Compound & Symmetry & Functional & Result \\
\hline
La2Ni4Ga3Ge & P-4m2 & r²SCAN & interband ε2 (3 eV) 9.9; interband ε2 (5 eV) 8.1 \\
ThSi2-type BaGe2 & I41/amd & r²SCAN & quadrupole coupling size (Ge) 58.3 MHz; highest NQR line (Ge) 9.10 MHz \\
Ag$_{3}$Br$_{12}$PaRb$_{2}$ & No. 166 & r2SCAN+rVV10 & states at Fermi level with spin-orbit coupling 0.06 per eV per atom \\
AlIr$_{2}$Mg$_{2}$ & No. 127 & r²SCAN & resistivity times mean free path along worst axis 57.6 ×10⁻¹⁶ Ω m² \\